DFT results

LiSbSe2 [Fd-3m], (331) surface by r²SCAN (remark: perhaps lowered by a distortion) -> surface energy 0.3 J/m²
monoclinic Hf5MoN6 (hafnium molybdenum nitride) [C2/m], (10-1) slab by r²SCAN -> surface energy 1.5 J/m²
cubic LaY3SnSb3 (lanthanum yttrium tin antimonide) [Pm-3m], (100) slab by r²SCAN -> surface energy 0.6 J/m²
tetragonal GaSbS4 [I-4], (110) slab by r2SCAN+rVV10 -> surface energy 0.4 J/m²
BaIn2Se2 [R-3m], (01-18) surface by r2SCAN+rVV10 -> surface energy 0.4 J/m²
cubic Ba2SnSbO6 [Fm-3m], (111) slab by r2SCAN+rVV10 -> surface energy 0.6 J/m²
MgVN2 [P2/c], (111) surface by r²SCAN -> surface energy 1.1 J/m²
monoclinic hafnium molybdate [C2/c], (11-1) slab by r²SCAN -> surface energy 0.6 J/m²
gamma-sulfur [P2/c], (11-2) slab by r2SCAN+rVV10 -> surface energy 0.1 J/m²
tetragonal ZnGe3As2 [I-4m2], (103) slab by r²SCAN -> surface energy 0.9 J/m²
rhombohedral Mn4AlSi3 (manganese aluminum silicide) [R3], (10-14) slab by r²SCAN -> surface energy 1.9 J/m²
triclinic ordered AgIn0.5Ga0.5Te1.5Se0.5 [P1], (100) slab by r²SCAN -> surface energy 0.3 J/m²
trigonal Sc2MoC2Se [P-3m1], (01-13) slab by r²SCAN -> surface energy 1.0 J/m²
orthorhombic ordered ScGe0.5Si0.5 [Amm2], (100) slab by r2SCAN+rVV10 -> surface energy 1.5 J/m²
cubic Sr-Bi compound Sr4Bi3 [I-43d], (110) slab by r2SCAN+rVV10 -> surface energy 0.7 J/m²
monoclinic ordered CdIn3SnAs0.5P4.5 [C2], (40-1) slab by r2SCAN+rVV10 -> surface energy 0.9 J/m²